First-principles data

formula & case & functional & remark & result \\
\hline
Si(100)-p(2×2) (clean, buckled dimers) & band of the symmetric C-H stretch of CH3 bonded to N (the higher in wavenumber of 2 such; one mode per cell) at the reacting site after the step Hf(NEtMe)4 → Hf(NEtMe)3* + NEtMe*, 1.2 nm² surface cell & DFT (PBEsol) & the product may have lower forms & harmonic wavenumber 2901 cm-1 \\
intermediate in the aqueous cleavage of the Si-O bond of Si(SiH3)3-OH (a cluster model of silicon) by F⁻ & 3 further explicit waters, etchant at 1 mol/L, associative path; at this point: adduct & ωB97M-V/SMD//B3LYP-D4 & - & Si-O Wiberg bond order (bond to the leaving group) 0.47; intrinsic atomic orbital charge on the central Si 0.60 e; intrinsic atomic orbital charge on the leaving O -0.87 e; Si-F Wiberg bond order (new bond) 0.35 \\